DFT results

Task: estimate the r²SCAN+rVV10 result for CsNaSnBr4 [P2_1/m, no. 11].
Answer: mean atomic volume 35.5 Å³/atom

Q: What does r²SCAN+U+rVV10 give for Tl5FeCl8 [F-43m]?
A: The mean Bader atomic volume of thallium is 33.7 Å3, the mean Bader atomic volume of iron is 11.3 Å3 and the mean Bader atomic volume of chlorine is 35.2 Å3.

Task: estimate the r²SCAN+U result for BaV10O15 [Cmce, no. 64].
Answer: largest sphere-integrated spin magnetisation 1.75 μB and stabilization energy of the best altermagnetic state over the best competing magnetic state -0.1 meV per magnetic atom

Q: What does DFT (r2SCAN) give for the Mössbauer signal from 99Ru nuclei in La6RuRhIn2 [R-3, no. 148]?
A: The Ru isomer shift relative to Ru metal is 0.38 mm/s, the electric quadrupole interaction parameter eQV_zz for ruthenium is 0.07 mm/s, the V_zz(Ru) is 0.92 ×10²¹ V/m² and the Ru-site field-gradient asymmetry parameter is 0.00.

Q: What does DFT (r2SCAN) give for Co4Pt5 [I4/mmm, no. 139]?
A: The unscreened free-carrier plasma energy ħω_p is 5.38 eV, the lowest of the three principal unscreened plasma energies is 5.06 eV, the Q_LSP (−ε′/ε″) at 633 nm is 0.66, the solar energy absorption of an opaque layer is 26 %, the luminous transmittance of a 10 nm thick film is 16 % and the hyperbolic bandwidth is 0.00 eV.

Q: What does r²SCAN+rVV10 shifted to the HSE06 gap give for C30H22Co2N4O10 [P-1, no. 2]?
A: The RI (long-wavelength limit) is 1.80, the ion-clamped dielectric constant is 3.25, the refractive index n (λ = 589 nm) is 1.85, the long-wavelength birefringence is 0.277, the birefringence at a wavelength of 589 nm is 0.313 and the reciprocal dispersive power is 21.

Task: estimate the r²SCAN+rVV10 result for C10H13NO4 [P-1, no. 2].
Answer: mean atomic volume 8.6 Å³/atom

Task: estimate the DFT (r2SCAN) result for RhZn5 [Cmmm, no. 65].
Answer: resistivity–mean free path product along the worst axis 13.1 ×10⁻¹⁶ Ω m²

Q: What does DFT (r2SCAN) give for Ta4Nb4Mo3 [C2/m, no. 12]?
A: The unscreened free-carrier plasma energy ħω_p is 5.89 eV, the lowest of the three principal unscreened plasma energies is 5.65 eV, the lowest plasmon energy ħω_pl is 14.23 eV, the Q_LSP (−ε′/ε″) at 633 nm is 0.12, the solar energy absorption of an opaque layer is 32 % and the luminous transmittance of a 10 nm thick film is 19 %.

Task: estimate the DFT (r2SCAN) result for Au4InSnBi2 [Imma, no. 74].
Answer: minimum Au–Sn interatomic distance 2.82 Å, minimum Au–In interatomic distance 2.83 Å and minimum Au–Bi interatomic distance 2.95 Å

Q: What does DFT (r2SCAN) give for YAuZn4 [P-6m2, no. 187]?
A: The DOS at the Fermi level is 0.33 per eV per atom.

Task: estimate the DFT (r2SCAN) result for Dy2Pt9Ge3 [C2/c, no. 15].
Answer: minimum Pt–Ge interatomic distance 2.45 Å and minimum Dy–Pt interatomic distance 2.93 Å